Computed values

formula  symmetry  system  functional  result  observed
palladseite (Pd17Se15)  -  (110) face  DFT (r2SCAN)  E_ads(C) from r2SCAN 3.217 eV; r2SCAN-calculated adsorption energy E_ads for CH3 0.37 eV; atomic carbon adsorption energy minus CH3 adsorption energy from the r²SCAN meta-GGA 2.85 eV  -
GaSbO4  Cmmm  -  DFT (LDA)  bulk modulus 214 GPa  -
Bi2Si3O9  P63/m  -  DFT (r2SCAN)  fixed-lattice temperature coefficient of the bandgap dE_g/dT around 300 K using r2SCAN phonons -0.841 meV/K  -
double perovskite La2MgO6Pt  -  -  DFT (r2SCAN)  volume per atom 12.5 Å^3/atom  -
PdHf15N8  Imm2  -  DFT (r2SCAN)  volume per atom 15.3 Å^3/atom  -
ordered GeTe0.875Se0.125  R3m, No. 160  -  r²SCAN+rVV10  bulk modulus 37 GPa  -
GaGe2Sr  Cmcm, No. 63  -  DFT (r2SCAN)  bulk modulus 51 GPa  -
BiSeTe  C2/m, No. 12  -  hybrid DFT (HSE06)  computed Eg 1.08 eV  -
orthorhombic LaGaO3  Pnma  -  hybrid DFT (HSE06)  net magnetic moment μ 0.00 μB per atom  -
AlCr2O6  P321, No. 150  -  DFT (r2SCAN)  ρ_calc 4.65 g/cc; formation energy with respect to competing phases 105 meV/atom; cohesive energy 5.36 eV atom⁻¹; D(EF) 0.36 per eV per atom  -
CsS4SiTm  P2_12_12_1, No. 19  -  hybrid DFT (HSE06)  ρ_calc 4.03 g/cc; formation energy with respect to competing phases -23 meV/atom  CsS4SiTm (orthorhombic): density = 4.12 g/cm³ (from X-ray cell)
PbTi2SnO6  P4mm  (210) surface  DFT (r2SCAN)  surface energy per unit area 0.91 J/m²  -